Simulation summary

compound	symmetry	case	theory	enthalpy of formation [eV per atom]	observed
LaRh	No. 63	-	r2SCAN	-0.8	formation enthalpy = -113 kJ/mol (298 K, high temperature calorimetry)
Lu2Y2Hf3O12	No. 2	-	PBE	-3.5	-
Mg3FeO4(OH)	No. 164	-	r²SCAN+rVV10	-2.4	-
RbTlBr3	No. 12	-	r²SCAN+rVV10	-1.2	-
KNi2GeO6	No. 63	-	r²SCAN+rVV10	-1.5	-
CaZn2As2	No. 164	-	HSE06	-0.8	-
Sc2RuTe2	I-42d	-	r2SCAN	-1.0	-
Cu2MgS2	P-3m1	-	HSEsol	-0.8	-
Cs2GeSi	C2	-	r2SCAN	-0.2	-
VCr2Si6	No. 21	-	r2SCAN	-0.3	-
NbMnNi2Sb2	No. 115	-	r²SCAN+rVV10	-0.3	-
HfNi3Ga2	No. 164	-	PBE	-0.4	-
CsLi3(N3)4	C2/m	-	r2SCAN	-0.1	-
Li2Ni3I2O12	R-3	-	r2SCAN	-0.8	-
Li3CaCd6	No. 191	nonmagnetic calculation	r2SCAN	-0.2	-
LiTi2O4	No. 12	-	r²SCAN+U	-3.0	-
KCdAs	No. 129	-	r2SCAN	-0.6	-
Na2Fe2F13	No. 2	-	r2SCAN	-2.1	-
Ruddlesden-Popper Ba2ZrO4	No. 139	-	r²SCANh	-3.4	-
Ag2In	No. 62	nonmagnetic calculation	r2SCAN	0.0	-
aragonite CaCO3	Pnma	-	r²SCAN+rVV10	-2.5	formation enthalpy = -1207.8 kJ/mol, or -2.5036 eV/atom (aragonite, single crystal, 298 K)
SiHF3	No. 160	-	r²SCAN+D4	-2.6	-
GdZnBr5	No. 82	-	r2SCAN	-1.6	-
LuBeAlC2	No. 156	-	r2SCAN	-0.5	-